Computed values

We ran PBEsol on magnesium germanium nitride in P3m1, trigonal (-1.5% biaxial strain in the (0001) plane) (remark: doubtful) and found that its shortest N nearest-neighbour distance is 1.769 angstrom. When ordered Zr₀.₂₅Ti₀.₇₅NCl in Cmm2, orthorhombic is calculated with LDA, the conduction-band effective mass is 0.39 m₀. When Mo₄WZrN₆ in P3m1, trigonal (+3% uniaxial strain along [1-100]) is calculated with r2SCAN, the lattice parameter along the a axis is 2.945 angstrom, the c-axis length is 17.14 angstrom, the D_calc is 9.765 g/cc, the mean nearest-neighbor separation is 2.183 angstrom, the shortest N nearest-neighbour distance is 2.162 angstrom and the longest N–X distance (X = first-shell neighbor) is 2.313 angstrom. We ran PBE on HfZr3V2N6 in P-3m1 (remark: doubtful) and found that its density of electronic states g(E) within roughly 0.4 eV on either side of the Fermi level is 0.650 states/eV per atom. When Pt₂ZrSe₆ in P-3m1, trigonal (on the lattice of TiPt2Se6) is calculated with PBE+D3(BJ), the theoretical energy gap is 0.00 eV. When YPbPS in P4/mmm is calculated with MACE-MPA-0 (machine-learned potential), the lowest q = 0 optical phonon frequency ν_opt (minus sign if imaginary) is 60.42 cm⁻¹. We ran PBE on AlGa3O6 in R3 (+3% biaxial strain in the (0001) plane, other dimensions held) and found that its hole effective mass (harmonic mean over directions) is 1.665 m₀, its strain energy is 26.20 meV per atom and its mean in-plane stress σ_∥ (positive = tensile) is 13.86 GPa. We ran Stillinger-Weber (force field) on Cd₇SeSTe₅ in Cm, monoclinic and found that its Voigt–Reuss–Hill shear modulus is 23.03 GPa, its isotropic Young's modulus in the Voigt–Reuss–Hill (VRH) scheme is 59.25 GPa, its Poisson's ratio (Voigt–Reuss–Hill average) is 0.286, its longitudinal wave speed c_L in a polycrystal is 3.653 km s⁻¹, its transverse wave speed c_T in a polycrystalline solid is 1.999 km s⁻¹ and its θ_D from elastic constants is 209.9 K. We ran PET-OMat-S (machine-learned potential) on CdCo3O4 in Cm (remark: not the ground state) and found that its bulk elastic modulus is 116 GPa. When a sheet of Nb2Se3Te (+2% biaxial strain in its plane) is calculated with rev-vdW-DF2, the density of electronic states g(E) within roughly 0.2 eV on either side of the Fermi level is 0.865 states/eV per atom. When cubic CsO₄Cl (+3.6% biaxial strain in the (111) plane, other dimensions held) is calculated with SevenNet-l3i5 (machine-learned potential), the strain energy is 3.745 meV per atom and the mean in-plane stress σ_∥ (positive = tensile) is 0.675 GPa. When vanadium diselenide in P-3m1, trigonal is calculated with PBE+D3(BJ), the lattice parameter along the a axis is 3.295 angstrom, the c-axis length is 5.986 angstrom, the D_calc is 6.163 g/cc and the mean nearest-neighbor separation is 2.469 angstrom. In experiments on it, a = 3.348, c = 6.122 Å (CdI2 type). When ScInO3 in R32 (+3% biaxial strain in the (0001) plane) is calculated with mBJ, the conduction-band effective mass is 0.48 m₀. We ran r2SCAN on Zn₂MgCd₃O₆ in P31m, trigonal (+0.5% uniaxial strain along [11-20]) and found that its c-axis length is 5.618 angstrom, its D_calc is 5.832 g/cc, its mean nearest-neighbor separation is 2.018 angstrom, its shortest O nearest-neighbour distance is 1.939 angstrom, its longest O–X distance (X = first-shell neighbor) is 2.200 angstrom and its average transverse strain is -0.179 %. We ran PET-MAD-S 1.6+D3(BJ) (machine-learned potential) on ordered Ge₀.₅Si₀.₅C in R3m, rhombohedral (at 1 GPa) and found that its volume per atom is 15.3 Å³/atom. When Sn2CO2 in I-4m2 is calculated with LDA, the volume per atom is 13.8 Å³/atom.